Compound & System & Theory & Remark & E(+1/0) − E$_{V}$, with E$_{V}$ of Al$_{0.5}$Ga$_{0.5}$N [eV] & CTL (+1/0) depth below the Al$_{0.5}$Ga$_{0.5}$N CBM [eV] \\
\hline
V_N near the Al$_{0.5}$Ga$_{0.5}$N/GaN(0001) interface, with the Al$_{0.5}$Ga$_{0.5}$N pseudomorphic & GaN (0001) Ga-face against Al$_{0.5}$Ga$_{0.5}$N, interface 1, 1.0 Å into Al$_{0.5}$Ga$_{0.5}$N, site bonded to 1 Al + 3 Ga & HSE06 hybrid DFT & one site in one model; this method missed its lab check & 3.49 & 0.66 \\